{"compound": "PdPtGeSi", "space_group": "Pm, #6", "method": "DFT-PBEsol", "mean distance from the Pt site to its 10 nearest neighbours [Å]": 2.697}
{"compound": "ordered Ba₀.₅Sr₀.₅FCl", "space_group": "Imma, #74", "system": "uniaxially strained by -1% along [010]", "method": "PBE+D3(BJ)", "volume [Å³ per atom]": 21.7}